With r2SCAN with half a core hole, we obtain for an O atom (of a hydroxyl; neighbours In at 2.22 Å (which has 6 O), In at 2.25 Å (6 O), Zn at 2.32 Å (5 O); H at 0.976 Å; 0.98 Å from the defect) at interstitial H (charge +1; as a hydroxyl; nearest metals Zn at 2.3 Å, In at 2.7 Å, In at 2.7 Å, In at 2.8 Å and Zn at 3.0 Å) in amorphous InGaZnO4 quenched at 3 K/ps (remark: such values missed their lab check; a learned potential made the glass) an O K-edge onset energy relative to that of the same atom in the defect-free cell of 1.91 eV and an O K-edge absorption centroid shift relative to the same atom without the defect of 0.99 eV.